First-principles data

one H atom on free-standing monolayer h-BN with a four-atom hole (one N and its three neighbours) whose 6 rim atoms each carry one H (at the transition state for passing through) was studied in r2SCAN+rVV10 (remark: changing places with one of the sheet's atoms may be far easier), where its calculated gap between the filled and empty levels at Γ (in a periodic sheet of 74 atoms) equals 2.04 eV.
Within HSE06-D3(BJ) on r2SCAN+rVV10 geometries, one N2 molecule on free-standing monolayer 1H-WS2 with two S vacancies, one in each face and as close as they can be (at the transition state for passing through) (remark: the top is a crossing of two spin states, not a saddle; the spin crossing may be too high; the gas bonds to the opening on its way, and may stay there; the molecule splits and forms again on the way; the molecule can also react with the sheet) is found to have a calculated gap between the filled and empty levels at Γ (in a periodic sheet of 79 atoms) of 1.05 eV.